Simulation summary

At the PBE level, BiHgNSi in P3m1 shows a Debye temperature from elastic constants of 159.6 K.